{"formula": "amorphous SiO2 surface bearing 4.1 OH groups per nm²", "case": "reaction Ru(PhEt)(Et-chd) → Ru(PhEt)* + Et-chd (with further changes of bonds; Ru(PhEt)(Et-chd) = (1-ethyl-1,4-cyclohexadiene)(ethylbenzene)ruthenium), in-plane cell area 1.45 nm²", "xc": "r²SCAN+rVV10", "remark": "one patch of a glass that a learned potential made; other bonds change too; the slab has a lower form", "length of the Ru-O bond created by the reaction, measured in the product [Å]": 1.97}
{"formula": "amorphous HfO2 surface bearing 6.7 OH groups per nm²", "case": "reaction Ru(cymene)(chd) → Ru(cymene)* + chd (Ru(cymene)(chd) = (1,3-cyclohexadiene)(p-cymene)ruthenium), in-plane cell area 1.19 nm²", "xc": "r²SCAN+rVV10", "remark": "one patch of a glass that a learned potential made", "length of the Ru-O bond created by the reaction, measured in the product [Å]": 2.02}
{"formula": "amorphous Ta2O5 surface bearing 4.7 OH groups per nm²", "case": "reaction O-H* + RuCpEt(CO)2 → O-RuEt(CO)2* + CpH (RuCpEt(CO)2 = dicarbonyl(cyclopentadienyl)(ethyl)ruthenium), in-plane cell area 1.27 nm²", "xc": "r²SCAN+rVV10", "remark": "one patch of a glass that a learned potential made; the slab has a lower form", "length of the Ru-O bond created by the reaction, measured in the product [Å]": 1.96}
{"formula": "amorphous Al2O3 with 7.2 OH per nm²", "case": "reaction Ru(tmm)(CO)3 → Ru(tmm)(CO)2* + CO (Ru(tmm)(CO)3 = tricarbonyl(trimethylenemethane)ruthenium), 1.11 nm² cell", "xc": "r²SCAN+rVV10", "remark": "one patch of a glass that a learned potential made; the slab has a lower form", "length of the Ru-O bond created by the reaction, measured in the product [Å]": 2.21}
{"formula": "amorphous WO3 with 4.1 OH per nm² (a model of tungsten's native oxide)", "case": "reaction O-H* + Ru(EtCp)(NC4H4) → O-Ru(EtCp)* + pyrrole (Ru(EtCp)(NC4H4) = (ethylcyclopentadienyl)(pyrrolyl)ruthenium), 1.46 nm² cell", "xc": "r²SCAN+rVV10", "remark": "one patch of a glass that a learned potential made", "length of the Ru-O bond created by the reaction, measured in the product [Å]": 2.01}
{"formula": "β-Si3N4(0001) with 6.0 × 10¹⁴ cm⁻² OH and 6.0 × 10¹⁴ cm⁻² NH", "case": "reaction O-H* + Ru(acac)2(CO)2 → O-Ru(acac)(CO)2* + Hacac (Ru(acac)2(CO)2 = bis(acetylacetonato)dicarbonylruthenium), in-plane cell area 1.50 nm²", "xc": "r²SCAN+rVV10", "remark": "the slab has a lower form", "length of the Ru-O bond created by the reaction, measured in the product [Å]": 2.00}
{"formula": "4H-SiC(0001) with each outermost Si atom capped by a single OH", "case": "reaction O-H* + Ru(EtCp)2 → O-Ru(EtCp)* + EtCpH (Ru(EtCp)2 = bis(ethylcyclopentadienyl)ruthenium), in-plane cell area 0.98 nm²", "xc": "r²SCAN+rVV10", "remark": "on the hexagonally stacked one of this polytype's two terraces", "length of the Ru-O bond created by the reaction, measured in the product [Å]": 2.11}
{"formula": "Cu2O(100) with a bridging OH density of 5.6 nm⁻², as a model of the native oxide on Cu", "case": "reaction Ru(EtCp)2 → Ru(EtCp)* + EtCp* (Ru(EtCp)2 = bis(ethylcyclopentadienyl)ruthenium), in-plane cell area 1.43 nm²", "xc": "r²SCAN+rVV10", "length of the Ru-O bond created by the reaction, measured in the product [Å]": 2.27, "length of the C-Cu bond created by the reaction, measured in the product [Å]": 1.99}
{"formula": "hydroxylated m-ZrO2(-111), bridging OH coverage 4.5 nm⁻²", "case": "reaction RuCpEt(CO)2 → Ru(C5H5)(CO)2* + Et* (RuCpEt(CO)2 = dicarbonyl(cyclopentadienyl)(ethyl)ruthenium), in-plane cell area 1.33 nm²", "xc": "r²SCAN+rVV10", "length of the Ru-O bond created by the reaction, measured in the product [Å]": 2.08, "length of the C-Zr bond created by the reaction, measured in the product [Å]": 2.37}